1. MnV2S3 in R-3c, #167: r2SCAN ρ 4.35 g cm⁻³, energy above the convex hull of competing phases 19 meV/atom, E_coh 4.81 eV/atom